Simulation summary

N2O* on C2H5-precovered Ru(0001), 4.9 C2H5 nm⁻², surface cell area 1.02 nm²
functional: rev-vdW-DF2
remark: the layer has a lower arrangement that the search missed; the search may have missed a lower arrangement of the layer
shortest N–Ru bond length between adsorbate and surface: 1.98 Å
shortest O–Ru bond length between adsorbate and surface: 2.11 Å
intra-adsorbate N–N bond length: 1.38 Å
N–O bond distance in the adsorbate: 1.39 Å